Computed values

| Crystal | Symmetry | Case | Theory | Remark | Result |
|---|---|---|---|---|---|
| Se2S | C2 | temperature: 300 | Boltzmann equation in r2SCAN+rVV10 | - | mean lattice thermal conductivity at 300 K by the Boltzmann equation in r2SCAN 1.77 W/(m K); lattice thermal conductivity in its worst direction at 300 K by the Boltzmann equation in r2SCAN 0.63 W/(m K); ratio of the best direction's lattice thermal conductivity to the worst's at 300 K by the Boltzmann equation in r2SCAN 6.06; mean width of the phonons, as a share of their frequency, at 300 K by the Boltzmann equation in r2SCAN 3.00 %; share of the lattice thermal conductivity that is tunnelling between modes at 300 K by the Boltzmann equation in r2SCAN 3.00 % |
| NiBe2 | Fd-3m | - | DFT-r2SCAN | - | volume 8.3 Å³/atom |
| AgSbO3 | F-43m | - | DFT-r2SCAN | - | magnetic moment 0.00 μB/atom |
| Al2GaC | P6_3/mmc | - | DFT-r2SCAN | - | density 4.22 g/cm³; energy above competing phases 80 meV/atom; cohesive energy 4.46 eV/atom; states at Fermi level 0.15 per eV per atom |
| K2Mg3Te4 | P1 | - | r2SCAN+rVV10 | - | shear modulus 10 GPa; Young's modulus 26 GPa |
| Tm3S4 | C2/m | - | r2SCAN+rVV10 | 4f levels left out | calculated band gap 0.00 eV |
| CsGaP2 | Cmme | - | DFT-r2SCAN | - | lattice thermal conductivity along a at 300 K by the Boltzmann equation in r2SCAN 2.17 W/(m K); lattice thermal conductivity along b at 300 K by the Boltzmann equation in r2SCAN 2.41 W/(m K); lattice thermal conductivity along c at 300 K by the Boltzmann equation in r2SCAN 0.76 W/(m K); free path beyond which half of the heat is carried at 300 K by the Boltzmann equation in r2SCAN 12.6 nm; mean lattice thermal conductivity with one isotope of each element at 300 K by the Boltzmann equation in r2SCAN 1.78 W/(m K); share of the heat-carrying phonons' scattering that is by four-phonon collisions at 300 K by the Boltzmann equation in r2SCAN 11.6 % |
| PdRuMgSb | P4/nmm | - | DFT-r2SCAN | - | volume 16.2 Å³/atom |
| AlMgLiF6 | P4_2nm | - | DFT-r2SCAN | - | electronic permittivity by r2SCAN 1.96 |
| Ga2La2PbSrO8 | P2_1 | (101) facet | DFT-r2SCAN | - | surface energy 0.90 J/m2 |
| L12 Ni3Cr | - | - | DFT-r2SCAN | - | density 8.62 g/cm³; energy above competing phases 22 meV/atom; cohesive energy 4.34 eV/atom; states at Fermi level 1.03 per eV per atom |
| Zr4O5N2 | Fmm2 | (100) facet | DFT-r2SCAN | - | surface energy 1.50 J/m2 |